Computed values

| crystal | symmetry | system | functional | remark | result |
|---|---|---|---|---|---|
| amorphous mixed oxide of indium, gallium and zinc in the atomic proportions 2:1:2 | - | Zn atom (bonded to 4 O; 2.76 Å from the defect) at an O vacancy holding two H (charge +2; as one H on metal and a hydroxyl; the missing O was bonded to 3 In and 1 Ga; nearest metals Ga at 1.8 Å, In at 2.3 Å, In at 2.5 Å, In at 2.5 Å and Ga at 3.6 Å) | LAK on r²SCAN geometries | such values missed their lab check; a learned potential made the glass | ⁶⁷Zn quadrupole coupling C_Q (eQV_zz/h) 17.5 MHz |
| nitrided SiO2 on the polar faces of 4H-SiC | - | Si atom (bonded to 2 O at 1.65 to 1.67 Å, 1 N at 1.77 Å and 1 Si at 2.32 Å; 1.5 Å from the defect's centre; 2.4 Å into the amorphous SiO2 from the interface at the Si face (0001) of 4H-SiC) at an O vacancy (charge 0; 3.0 Å into the amorphous SiO2 from the interface at the Si face (0001) of 4H-SiC) in a stack | r²SCAN ΔSCF on HSE06 geometries | atoms' shifts narrowly missed their lab check; one small model of the interface; the frozen core made Si's shifts 12% too large in test molecules; includes this model's interface dipole | Si 2p binding energy shift with respect to the average in the interior of defect-free 4H-SiC 1.24 eV |
| antipolar o-HfO2 (Pbca) with 3.12% Ca cation substitution compensated by 1.56% vacancies on the O sublattice | - | Hf31CaO63 SQS supercell, one configuration, matched to the polar phase's (001) plane at -3% biaxial strain, own lowest-energy orientation | r²SCAN+rVV10 | not checked against measurements | smallest pseudocubic lattice constant 4.871 Å; b_pc (a_pc ≤ b_pc ≤ c_pc) 5.078 Å; longest pseudocubic axis 5.274 Å |
| cyclo[C(CH2CH3)CH2CH2CH2CHCH] surface species on molybdenum (321) | - | - | RPBE//rev-vdW-DF2 | the same calculation in rev-vdW-DF2 missed its lab check | formation energy w.r.t. CH4(g) + H2(g) 7.01 eV |
| M-phase (P21/c) Hf0.5Zr0.5O2 (-101) film with 8 layers of metal ions and vacuum on both sides | - | Hf and Zr on alternating planes, each surface covered with 3 H2O per 35 Å² cell | one-shot HSE06 on r²SCAN+rVV10 orbitals and geometries | not checked against measurements; sensitive to the arrangement of H; the k-mesh can miss a band edge | electron affinity from the bulk CBM, averaged over both surfaces 1.63 eV |
| amorphous SiO2 with 4.1 Si-CH3 groups/nm² | - | Hf atom (in a molecule with no bond to the surface; bonded to O and 11 C) of intact adsorbed Hf(MeCp)2Me(OMe), coverage = 0.69/nm2 | r²SCAN ΔSCF on r²SCAN+rVV10 geometries | not checked against measurements; one small patch, and a learned potential made the glass; less sure for a transition metal in a compound | core-level Hf 4f7/2 binding-energy shift (relative to Hf bonded to O and 11 C in gaseous Hf(MeCp)2Me(OMe)) -0.75 eV; initial-state part of the Hf 4f7/2 shift (relative to Hf bonded to O and 11 C in gaseous Hf(MeCp)2Me(OMe)) -0.20 eV; final-state (screening) part of the Hf 4f7/2 shift (relative to Hf bonded to O and 11 C in gaseous Hf(MeCp)2Me(OMe)) -0.55 eV |
| bare β-Si3N4(0001) | - | surface Si atom (bonded to 3 N, and to S of the adsorbate; 0.3 Å below the adsorbate-free surface's top heavy atom) beside reacted EtSH (split into C2H5S (on N and Si) and H (on Si)), coverage 0.67 per nm² | r²SCAN on r²SCAN+rVV10 geometries | the surface is metastable, as it has a lower form; other products may be lower | ground-state partial charge on Si from Bader analysis 2.92 e; QTAIM charge of Si in the presence of the core hole, including the hole's charge 2.57 e |
| gaseous SiH2N(CH3)2 | - | - | ωB97X-D3(BJ) | - | permanent dipole moment 1.64 D |
| clean silicon (001) 2×1 surface under an equibiaxial in-plane strain of +3.0% | - | reaction Te (adatom) + Si (top layer) → Te (top layer) + Si (adatom) (an adatom's exchange into the top layer), slab model with a 2.51 nm² lateral cell | r²SCAN+rVV10 | a bare dimer is flat rather than buckled in some state; on this stretched face a flat dimer may be lower | ZPE contribution to the reaction energy ΔE -0.02 eV |
| the reaction IrF* → Ir* + F* on Ir(111) precovered with 2.9 I per nm² | - | 1.03 nm² cell | harmonic transition-state theory on RPBE//rev-vdW-DF2 | - | lg(k_fwd/s⁻¹) at 200 °C -1.9; lg(k_fwd/s⁻¹) at 300 °C 0.6; lg(k_fwd/s⁻¹) at 400 °C 2.4; log10 k_b (s⁻¹ per site, unit coverages) at 300 °C 8.6 |
| gaseous SnCl3(acac)⁻ | - | doublet, anion of: (acetylacetonato)trichlorotin | ωB97X-D3(BJ) | - | smallest ∠(Cl–Sn–O) 83 °; largest Cl–Sn–O bond angle 169 °; O–Sn–O angle 81 ° |
| bare Co(0001) | - | reaction MoCl5 → MoCl4* + Cl* at a full inhibitor layer of 3-hexyne (bound by hexyne → C6H9* + ½ H2; 3.4 per nm²), 1.47 nm² cell | rev-vdW-DF2//r²SCAN+rVV10 | not checked against measurements; a product has no bond to the surface, and might desorb | energy of the adsorbed products relative to the separated reactants -1.41 eV |
| aqueous conversion of [Ga(HO2)3(H2O)2] (trigonal bipyramidal, singlet, ligand bound by 3 O, protonated at O ×3) to [Ga(HO2)3(H2O)3] (octahedral, singlet, ligand bound by 3 O, protonated at O ×3) | - | balanced by liquid water; ligand, in any protonation state: peroxide | LC-ωPBE-D3(BJ)/SMD//B3LYP-D4 with no outer waters | not checked against measurements | Gibbs energy change under standard-state conditions at 25 °C 19.9 kJ mol⁻¹ |
| N2O on fluorinated wurtzite ZnO(10-10), surface F density 11.9 × 10¹⁴ cm⁻² | - | intact molecule, surface coverage 0.75 nm^-2 | ωB97M-V//r²SCAN+rVV10 | not checked against measurements; the surface is metastable, as it has a lower form | binding energy to the surface (negative if bound) -0.38 eV |
| bare amorphous InGaZnO4 | - | reaction Ta(NMe2)5 → Ta(NMe2)4* + NMe2* (dissociative adsorption), slab model with a 1.16 nm² lateral cell | HSE06-D3(BJ)//r²SCAN+rVV10 | r2SCAN+rVV10 missed its lab check on barriers; one patch of a glass that a learned potential made; other bonds change too | transition-state energy relative to the adsorbed state 0.69 eV; TS energy vs. separated reactants -2.25 eV; activation energy of the reverse reaction 1.60 eV; effective energy barrier (largest climb from any state to any later state on the path) 0.69 eV |
| P-doped amorphous SiO2 (PSG) with eight Si atoms for every P atom (simulation cell Si32P4O74) | - | reaction Si-O + HF → Si-F + H-O of one molecule with one Si-O bond, at a typical Si–O–Si linkage of 156°, breaking bond 1.6 Å, target Si bonded to 4 O, leaving O to 2 Si | transition-state theory on r²SCAN+rVV10 | not checked against measurements; the glass is a bond-switching model; no tunnelling or back reaction | lg A at 900 °C (prefactor A in s⁻¹, incl. ZPVE contribution) 11.6 |
| β-Ga2O3 (C2/m) with Mo on 4.17% of the Ga sites (1.6×10²¹ cm⁻³) | - | periodic array of neutral dopants, site beside 6 O, at the undoped r2SCAN lattice, no spin-orbit coupling | LAK on r²SCAN geometries | not checked against measurements | Mo share of the CB edge 1.0 %; CB edge exchange splitting (minority spin minus majority spin) 0.024 eV |
| N on O's site in amorphous In-Ga-Zn oxide (In:Ga:Zn = 1:2:1) | - | at an O site originally bonded to Ga at 1.88 Å, Ga at 1.93 Å, Ga at 1.98 Å, Fermi level at the conduction band minimum, against ½N2 and ½O2 | HISS | a learned potential made the glass; not checked against measurements, and a related check on crystals missed; one site in one model | ΔE_f (charge +1) 6.11 eV |
| reaction RhCl(CO)2(g) + Si2H6(g) → Rh(SiH3)(CO)2(g) + SiH3Cl(g) | - | - | ωB97X-D3(BJ) | - | length of the reacting Rh–Cl bond in the first reactant 2.24 Å; Mayer bond index for the Rh-Cl bond that reacts in the first reactant 0.84; q(Rh) (Hirshfeld, reactant 1) 0.27 e; Si–Si distance of the second reactant's reacting bond 2.33 Å; Mayer bond order of the reactive silicon–silicon bond in reactant 2 0.95; Hirshfeld charge of the reacting Si atom in the second reactant 0.2 e |
| fluorinated m-HfO2(-111) with 18.3 F/nm² | - | ligand transfer F* + GaCl3 → Cl* + GaFCl2, which hands Cl to a top Hf atom (originally bonded to 5 F and 3 O), periodic surface cell, 1.31 nm² in area | RPBE//r²SCAN+rVV10 | r2SCAN+rVV10 missed its lab check on barriers; a higher saddle may lie on the way; other bonds change too; the starting site has a lower form; the surface is metastable, as it has a lower form | ΔE‡ relative to the adsorbed state 0.84 eV; E_TS relative to the separated reactants 1.24 eV; activation energy of the reverse reaction, measured from the adsorbed products 0.23 eV; overall barrier including desorption (largest rise from any state to a later one) 1.24 eV |
| Al(Me-amd)(C2H5) adsorbed on Al-terminated RuAl(100) | - | Me-amd: N,N'-dimethylacetamidinate | rev-vdW-DF2 | - | work function shift on adsorption at 1 adsorbate per 1.07 nm² 0.06 eV; top harmonic vibrational frequency of the adsorbed species 2994 cm^-1 |
| an isolated pair of neutral Xe and Ta atoms | - | lowest electronic state found, head-on collision, by centre-of-mass energy | scalar-relativistic LDA | not checked against measurements; lacks spin-orbit coupling, which matters here | distance of closest approach at 1 eV 2.334 Å; distance of closest approach at 3 eV 2.132 Å; distance of closest approach at 10 eV 1.865 Å; distance of closest approach at 30 eV 1.591 Å; distance of closest approach at 100 eV 1.279 Å |
| gas-phase dissociation YCp3 → YCp2 + Cp | - | - | r²SCAN-D4//ωB97X-D3(BJ) | not checked against measurements | bond dissociation energy at 0 K 3.89 eV |
| zinc-blende GaAs | F-43m | 300 K, relaxation-time approximation | PBEsol (partly with r²SCAN force constants) + Boltzmann transport (3- and 4-phonon and isotope scattering) | - | 10% accumulation frequency of the lattice thermal conductivity 0.52 THz; 50% accumulation frequency of the lattice thermal conductivity 1.6 THz; 90% accumulation frequency of the lattice thermal conductivity 3.6 THz |
| aqueous cleavage of the Ge-O bond of Ge(OH)3-OSiH3 (a cluster model of SiGe's oxide) by H2O2 (keeping its O-O bond) | - | 3 extra explicit H2O, [etchant] = 1 M, associative alternative to the lowest pathway found | ωB97M-V/SMD//B3LYP-D4 | this method missed its lab check | Gibbs free energy barrier at 25 °C (largest rise from the reactants or any preceding minimum) 73.1 kJ mol⁻¹ |
| gas-phase dissociation HiPr-amd → CH3CHNC(CH3)NHCH(CH3)2 + CH3 | - | parent molecule: N,N'-diisopropylacetamidine | ωB97M-V//ωB97X-D3(BJ) | not checked against measurements | bond dissociation energy at 0 K 3.18 eV |
| a-In-Zn-O (cation ratio In:Zn = 1:2) | - | O atom (bonded to 4 Zn; 2.91 Å from the defect) at interstitial H (charge +1; as a hydroxyl; nearest metals Zn at 2.5 Å, Zn at 2.6 Å, In at 2.6 Å, In at 2.6 Å and Zn at 2.8 Å) | r²SCAN | such values missed their lab check; a learned potential made the glass | oxygen-17 quadrupolar coupling C_Q -1.04 MHz; quadrupole asymmetry parameter η 0.67 |
| covellite CuS | P6_3/mmc, no. 194 | crystal structure from r2SCAN | GGA-PBEsol | - | ballistic-limit conductance per cross-sectional area, current crossing the (0001) plane 0.143 ×10¹⁵ S/m²; ballistic-limit conductance per cross-sectional area, current crossing the (10-10) plane 0.419 ×10¹⁵ S/m²; ballistic-limit conductance per cross-sectional area, current crossing the (11-20) plane 0.423 ×10¹⁵ S/m²; ballistic-limit conductance per cross-sectional area, current crossing the (10-11) plane 0.412 ×10¹⁵ S/m² |
| conversion of cyclo[C(CHCH2)CHCHCHCH]* to cyclo[C(CHCH2)CCHCHCH]* + H* over IrSi(011) (Si-terminated, axes chosen so that b < a < c) | - | - | r²SCAN+rVV10//rev-vdW-DF2 | not checked against measurements | ΔE_rxn (species adsorbed separately) -0.15 eV |
| clean Ru(0001) | - | reaction Hf(OtBu)4 → C16H35HfO4* + H* (by C-H scission; Hf(OtBu)4 = tetrakis(tert-butoxo)hafnium) at a full inhibitor layer of pyridine (bound by pyridine → pyridine*; 2.5 per nm²), 1.57 nm² of surface per supercell | rev-vdW-DF2//r²SCAN+rVV10 | not checked against measurements; the inhibitors move aside, over an unknown barrier | apparent activation energy relative to the separated reactants 1.02 eV; ΔE‡ (from the adsorbed state) 1.99 eV; ΔE_TS, inhibited minus uninhibited surface, each at its best site 2.56 eV; energy of the adsorbed products relative to the separated reactants 0.28 eV |
| an adlayer of N(CH3)2 on Si-terminated CoSi2(111) | - | 1.12 nm² cell | rev-vdW-DF2 | - | work function Φ at 0.9 nm⁻² 4.46 eV; average QTAIM (Bader) charge per adsorbate at 0.9 nm⁻² -0.63 e; work function Φ at 1.8 nm⁻² 3.93 eV; average QTAIM (Bader) charge per adsorbate at 1.8 nm⁻² -0.65 e; work function Φ at 2.7 nm⁻² 3.50 eV; average QTAIM (Bader) charge per adsorbate at 2.7 nm⁻² -0.67 e |
| the gas-phase reaction (CH3)3CNH2 → CH3C(CH3)CH3 + NH2 | - | - | a collision-limit estimate on ωB97M(2)//PBE0-D3(BJ) with Lindemann falloff | not checked against measurements | log k upper limit (base 10, k in s⁻¹) at 300 °C and 100 Pa N2 -13.6 |